Calculated properties

According to r2SCAN + SOC, strontium hexafluorozirconate (R-3m) has a spin splitting ΔE$_{VB}$ of 0.00 meV, a VB spin-splitting coefficient α of 0.00 eV Å, a conduction-band spin splitting Δ$_c$ of 0.00 meV and a conduction-band spin-splitting constant α of 0.00 eV Å.